CsMgSbTe₃(010) surface [Cmc2₁] | r²SCAN+rVV10 | surface energy σ 0.26 J/m²